DFT results

With Tersoff (force field), we obtain for wurtzite GaAs (P63mc) (+1.5% equibiaxial strain in (0001), other strain components zero) a strain-induced change in total energy of 5.279 meV/atom and a ⟨σ∥⟩ (tension positive) of 2.417 GPa. Calculations on rock-salt PbSe (Fm-3m) (+1.6% uniaxial strain along [110], other dimensions held) with PET-MAD-S 1.6 (machine-learned potential) yield a strain-induced change in total energy of 1.745 meV/atom and a stress along the uniaxial loading direction (positive for tension) of 1.158 GPa. With DFT (PBE), we obtain for an isolated sheet of ordered W0.5Mo0.5STe (+1% in-plane biaxial strain) a strain-induced change in total energy of 2.485 meV/atom and a mean normal membrane stress (tension positive) of 1.321 N/m. Calculations on cubic TiV2 (Fd-3m) (ε_[111] = +1.5%, uniaxial) with MEAM (force field) yield a strain-induced change in total energy of 1.801 meV/atom and a stress along the uniaxial loading direction (positive for tension) of 2.573 GPa. With PET-MAD-S 1.6 (machine-learned potential), we obtain for orthorhombic VCoSi (Amm2) (+1.5% (001) biaxial strain) a strain-induced change in total energy of 6.926 meV/atom and a ⟨σ∥⟩ (tension positive) of 6.229 GPa. With DFT (PBEsol), we obtain for orthorhombic FeNiB2 (Pmc21) (ε_[010] = -0.8%, uniaxial) a strain-induced change in total energy of 0.623 meV/atom and a stress along the uniaxial loading direction (positive for tension) of -3.235 GPa. Calculations on Os4GeSi3 (R3) (+3% biaxial strain in the (11-20) plane) with DFT (PBEsol) yield a strain-induced change in total energy of 30.34 meV/atom and a ⟨σ∥⟩ (tension positive) of 11.50 GPa. With SevenNet-l3i5+D3(BJ) (machine-learned potential), we obtain for trigonal ordered Cd0.5Zn0.5S (P3m1) (ε_[0001] = +2%, uniaxial) a strain-induced change in total energy of 2.461 meV/atom and a stress along the uniaxial loading direction (positive for tension) of 1.806 GPa. With r2SCAN+D3(BJ), we obtain for Mo2SSe3 (P2/m) (+1.5% shear strain between [010] and [001]) a strain-induced change in total energy of 0.239 meV/atom and a shearing stress of 0.260 GPa. Calculations on tetragonal Li3PS4 (I-42m) (ε_[110] = +2%, uniaxial) with PET-OMat-S (machine-learned potential) yield a strain-induced change in total energy of 0.614 meV/atom and a stress along the uniaxial loading direction (positive for tension) of 0.495 GPa. Calculations on an isolated sheet of SnTe (in-plane uniaxial ε = -0.75%, ⊥ shortest lattice translation) with PET-OMat-S (machine-learned potential) yield a strain-induced change in total energy of 0.225 meV/atom and an in-plane uniaxial stress (+ tensile, − compressive) of -0.181 N/m. With PET-MAD-S 1.6 (machine-learned potential), we obtain for GeSiO4 (P21/c) (-1.2% biaxial strain in the (010) plane) a strain-induced change in total energy of 3.855 meV/atom and a ⟨σ∥⟩ (tension positive) of -6.051 GPa. Calculations on tetragonal ordered Hf0.75Zr0.25O2 (P-42m) (-3.6% (001) biaxial strain) with r2SCAN meta-GGA yield a strain-induced change in total energy of 59.44 meV/atom and a ⟨σ∥⟩ (tension positive) of -24.70 GPa. Calculations on tetragonal Ba3TaTi2O9 (P4/mmm) (ε_[110] = +1%, uniaxial) with MACE-MPA-0 (machine-learned potential) yield a strain-induced change in total energy of 1.007 meV/atom and a stress along the uniaxial loading direction (positive for tension) of 2.361 GPa. With DFT (PBEsol), we obtain for tetragonal Ba2SnTiO6 (P4/mmm) (+1% equibiaxial strain in (110), other strain components zero) a strain-induced change in total energy of 2.867 meV/atom and a ⟨σ∥⟩ (tension positive) of 3.795 GPa. Calculations on orthorhombic Bi2O3 (Fdd2) (+2% equibiaxial strain in (010), other strain components zero) with PET-MAD-S 1.6 (machine-learned potential) yield a strain-induced change in total energy of 3.266 meV/atom and a ⟨σ∥⟩ (tension positive) of 1.460 GPa. With PET-OMAD-S (machine-learned potential), we obtain for Ga2AlP3 (C222) (+3% biaxial strain in the (010) plane, other dimensions held) a strain-induced change in total energy of 19.07 meV/atom and a ⟨σ∥⟩ (tension positive) of 4.747 GPa. With MACE-MPA-0 (machine-learned potential), we obtain for rhombohedral Ti5RuAlC3 (R3m) (ε_[0001] = +3%, uniaxial) a strain-induced change in total energy of 9.116 meV/atom and a stress along the uniaxial loading direction (positive for tension) of 7.753 GPa. With SevenNet-l3i5 (machine-learned potential), we obtain for Al4PAs3 (Pmm2) (-2.4% biaxial strain in the (001) plane) a strain-induced change in total energy of 7.867 meV/atom and a ⟨σ∥⟩ (tension positive) of -2.335 GPa. Calculations on monoclinic Ge2OF2 (C2/m) (-1.5% (001) biaxial strain) with vdW-DF-cx yield a strain-induced change in total energy of 0.686 meV/atom and a ⟨σ∥⟩ (tension positive) of -0.484 GPa. With PET-OMat-S (machine-learned potential), we obtain for orthorhombic Co3Ag (Pmmm) (+3% (001) biaxial strain) a strain-induced change in total energy of 16.17 meV/atom and a ⟨σ∥⟩ (tension positive) of 6.823 GPa. With PBE+D3(BJ), we obtain for an isolated sheet of GeSSe (-3% in-plane biaxial strain) (remark: doubtful) a strain-induced change in total energy of 18.00 meV/atom. Calculations on trigonal Zn3SSeTe (P3m1) (-0.75% (0001) biaxial strain) with Stillinger-Weber (force field) yield a strain-induced change in total energy of 1.595 meV/atom and a ⟨σ∥⟩ (tension positive) of -1.454 GPa. Calculations on orthorhombic Fe2CoPt3Ni2 (Pmm2) (+4.5% [001]/[010] shear strain) with EAM (force field) yield a strain-induced change in total energy of 6.750 meV/atom and a shearing stress of 3.954 GPa.